First-principles data

formula, symmetry, case, functional, remark, result, observed
Mg2STe4Zn3, "R3m, No. 160", -, DFT-r2SCAN, -, m_h* (harmonic average over directions) 0.320 mₑ, -
In2Mg (10-10) surface, "P-62m, No. 189", 4.8 Å thick film, DFT-PBEsol, -, workfunction 3.84 eV, -
monoclinic MgO4W, -, "oxygen-site selenium (SeO) (next to 1 W), substituted fraction x = 1/16", DFT-HSE06, -, computed widest gap in the density of states around E_F 2.962 eV; computed E_LUMO − E_HOMO 2.962 eV, "undoped MgO4W (wolframite, P2/c): band gap = 4.06 eV (direct, optical absorption)"
In4AlAs5, I-4, -, r2SCAN+rVV10, -, computed band gap 0.61 eV, -
RhAsS, Pmn21, -, DFT-PBEsol, -, atomic volume 16.4 A^3/atom, -
GaPd4Y5, "P4/mmm, No. 123", -, PET-OMat-S (machine-learned potential), -, atomic volume 22.0 A^3/atom, -
As2Li4Sr (11-20) surface, "R-3m, No. 166", 10.9 Å thick film, DFT (LDA), -, valence band maximum below the vacuum level 4.10 eV, -
LaScPd2Ga2, P-3m1, "(10-10) surface, 15.4 Å film", vdW-DF, -, workfunction 3.99 eV, -
WIr8, I4/mmm, "(001) surface, 3.8 Å film", r2SCAN+SOC, doubtful: it includes the strain energy of another functional's geometry, specific surface energy 3.21 J/m2, -
Sc4Ir3, R-3m, "Ti substituting for Sc (7-fold site), 1 in 16", DFT-HSE06, -, substitution energy E_sub 0.11 eV, -
BaAuSbTe3, P21/m, "(010) surface, 6.7 Å film", DFT-HSE06, -, specific surface energy 0.31 J/m2, -
Pd3Pt, "I4/mmm, No. 139", "neutral carbon interstitial (C(i)), supercell of 32 atoms, under palladium-rich conditions", DFT-r2SCAN, -, energy of formation 0.70 eV, -
AuCa4Pt (001) surface, "C2/c, No. 15", 10.9 Å thick film, WC, -, electronic density of states near the Fermi level (within about 0.2 eV) 0.572 states/eV per atom, -
HgPH3, P21/m, "sheet, 3 layers", TASK, -, computed band gap 3.12 eV, -
RbTe, P-62m, "P substituting for Te (site 2 of 2), 1 in 18", DFT-PBEsol, "doubtful: the cells may differ in a second way, such as a distortion that only some of them made, so their differences needn't come from the stated change", substitution energy E_sub 1.71 eV, -
Ta5Ni8, R-3m, "(10-11) surface, 12.2 Å film", r2SCAN+rVV10, -, computed band gap 0.00 eV, -
IrNiTaZn (100) surface, "I-4m2, No. 119", 7.8 Å thick film, DFT-HSE06, -, workfunction 4.70 eV, -
GaGe2Ir (001) surface, "Cmcm, No. 63", 11.7 Å thick film, DFT-HSE06, doubtful: it includes the strain energy of another functional's geometry, specific surface energy 0.91 J/m2, -
Ca3F2Sn, "Cmcm, No. 63", "neutral tin monovacancy (VSn), 24-atom simulation cell, with respect to the elemental phases", DFT-PBEsol, -, energy of formation 3.73 eV, -
AgIn2Ni (010) surface, "Imm2, No. 44", 10.8 Å thick film, HISS, doubtful: the cell's symmetry or starting geometry may have kept it from a lower structure, workfunction 4.22 eV, -
B2FeRh5Ti2, "P4/mbm, No. 127", "neutral titanium monovacancy (VTi), simulation box of 40 atoms", DFT-r2SCAN, "doubtful: the cells may be in different spin or electronic states, so their differences needn't come from the stated change", electronic density of states near the Fermi level (within about 0.4 eV) 0.550 states/eV per atom; spin polarisation near the Fermi level -5.45 %; net spin magnetization integrated over the cell 20.72 Bohr magnetons, -
LiNiScSi, "F-43m, No. 216", -, PBEsol+U, -, computed widest gap in the density of states around E_F 0.477 eV; computed E_LUMO − E_HOMO 0.477 eV, -
WMoSSe3, P21/m, "sheet, 1 layer", DFT-HSE06, -, computed minimum direct band gap 2.037 eV, -
Cl4Pa (110) surface, "I41/amd, No. 141", 8.8 Å thick film, DFT-r2SCAN, -, magnetization M 0.20 μB/atom, -